DFT results

Formula	Space group	Case	Functional	Result
Hf2ZrC3	P-3m1	neutral C interstitial, 24-atom cell	GGA-PBEsol	DOS within ~0.4 eV of EF 0.174 states/eV per atom
BaMn2P2(101)	I4/mmm	7.2 Å film	GGA-PBEsol	nearest-neighbor distance averaged over all atoms 2.419 Å; slab thickness d between the centres of the outermost atoms 6.059 Å; shortest interatomic distance d_min 2.214 Å